crystal, space group, system, functional, result
SnP2O6F2, "P-3, No. 147", -, optPBE-vdW, me* 0.76 m_0
Sc5HfN6, "C2/m, No. 12", -1.5% uniaxial deformation along [100], HSE, mean density of states in a window of roughly ±0.4 eV centred on EF 0.102 states/eV per atom